Formula & Space group & System & Theory & Result \\
\hline
Sc2AsSe & R-3m & (10-14) surface, ending in Sc2AsSe over Sc2AsSe & r²SCAN & shift of the outer Se atoms toward the vacuum, relative to the slab midplane 0.12 Å; shift of the outer As atoms toward the vacuum, relative to the slab midplane 0.15 Å \\
SmFe3(BO3)4 & R32 & (11-23) surface plane, top layer O, then 2 O and B and, on the other side, top layer O, then 2 O, O and Sm & r2SCAN+U & mean surface energy γ 1.05 J m⁻²; occupied surface-state energy relative to the VBM 0.69 eV; unoccupied surface-state position below the conduction band edge 0.55 eV; average of the principal surface stresses (mean of both faces, tension positive) 1.2 N/m \\